Calculated properties

crystal & symmetry & case & theory & remark & result \\
\hline
phosphorus pentasulfide (P2S5) & C2/c & Ge_P, 1 in 8 & rVV10 & doubtful & net spin moment of the cell 0.365 μB; largest spin moment on one atom 0.136 μB \\
KVCl6 & F-43m & W substituting for V, 1 in 4 & PBEsol+U & - & net spin moment of the cell 1.003 μB; largest spin moment on one atom 0.449 μB \\
NiCsC3N3S3 & P21/c & neutral V_N (site 2 of 3), 44-atom cell & PBEsol+U & - & net spin moment of the cell 7 μB; largest spin moment on one atom 1.580 μB \\
Fr4TeO5 & I4 & vanadium dopant on a Te site, 1 in 4 & DD-RSH-CAM & - & net spin moment of the cell 1 μB \\
ordered AlP0.5As0.25Sb0.25 & I-4 & Se_P (site 1 of 2), 1 in 8 & optB88-vdW & doubtful & net spin moment of the cell 0.038 μB; largest spin moment on one atom 0.002 μB \\
β-TeO3 & - & Au substituting for Te, 12.5% Au & r2SCAN meta-GGA & - & net spin moment of the cell 1 μB; largest spin moment on one atom 0.117 μB \\
W2La2O9 & P-1 & K_W (5-fold site), 1 in 4 & BLYP & - & net spin moment of the cell 5 μB; largest spin moment on one atom 1.063 μB \\
Al4GaScN6 & P3m1 & O_N (site 2 of 6), 1 in 24 & DFT-LDA & doubtful: the moment doesn't fit the electron count, so bands are partly filled on this k-mesh & net spin moment of the cell 0.875 μB; largest spin moment on one atom 0.117 μB \\
ordered InP0.75As0.25 & I212121 & Ge_As, 1 in 4 & GAM & doubtful & net spin moment of the cell 0.338 μB; largest spin moment on one atom 0.070 μB \\
Zr2FeAgF11 & C2/m & Y_Zr, 1 in 4 & GGA-PBEsol & - & net spin moment of the cell 9 μB; largest spin moment on one atom 3.831 μB \\
HPb2PF10 & P-1 & O_F (site 3 of 5), 5% O & r2SCAN meta-GGA & - & net spin moment of the cell 1 μB; largest spin moment on one atom 0.935 μB \\
La2MgGeO6 & R-3 & Na_La, 1 in 8 & WC & doubtful: the moment doesn't fit the electron count, so bands are partly filled on this k-mesh & net spin moment of the cell 1.801 μB; largest spin moment on one atom 0.129 μB \\